Task: estimate the r²SCAN result for Cu1 Mg1 Sr2 (P4mm, tetragonal).
Answer: ρ$_{0λ}$ within the basal plane 22.08 10⁻¹⁶ Ω m² and ρ × λ parallel to the c axis 17.34 10⁻¹⁶ Ω m²

Q: What does PET-MAD-S 1.6 (machine-learned potential) give for Ag1 F3 Na2 (Immm, orthorhombic)?
A: The frequency of the lowest Γ-point optical mode (negative values denote imaginary frequencies) is 79.38 1/cm.

Task: estimate the GGA-PBEsol result for C2 Ge1 Zr1 (P3m1, trigonal) (remark: doubtful).
Answer: one-third of the trace of the high-frequency dielectric tensor 14.31 and mean long-wavelength refractive index 3.783

Task: estimate the rVV10 result for MgSnGe2O6 (R3).
Answer: volume 13.4 Å^3/atom

Task: estimate the optB88-vdW result for La3 S12 Sc4 Y1 (Pm, monoclinic).
Answer: computed direct gap E$_{g}$,dir 1.719 eV

Task: estimate the optB88-vdW result for ZrMoN2 (P312) (on the lattice of TiMoN2).
Answer: DOS near E$_{F}$ (about ±0.4 eV) 0.293 states/eV per atom

Q: What does TASK give for Al1 Cl1 S1 (P3m1, trigonal) (+1.5% strain along [1$\bar{1}$00], no Poisson relaxation)?
A: The computed direct gap E$_{g}$,dir is 5.587 eV.

Q: What does HSE06 give for Ag4 Al1 Zn2 (Cmmm, orthorhombic)?
A: The computed band gap E$_{g}$ is 0.00 eV.

Q: What does PET-OMat-S (machine-learned potential) give for P3 Y2 Zr1 (I4/mmm, tetragonal) (biaxially strained by +1% in the (001) plane)?
A: The volume is 21.5 Å^3/atom.

Q: What does GGA-PBEsol give for Li1 Rh1 Se2 (R3m, rhombohedral)?
A: The ΔE$_{f}$ is -0.70 eV/atom.

Q: What does BEEF-vdW give for tungsten diboride (R$\bar{3}$m, rhombohedral)?
A: The DOS near E$_{F}$ (about ±0.2 eV) is 0.311 states/eV per atom.

Task: estimate the HSE06 result for niobium trialuminide (R$\bar{3}$m, rhombohedral).
Answer: DOS near E$_{F}$ (about ±0.4 eV) 0.401 states/eV per atom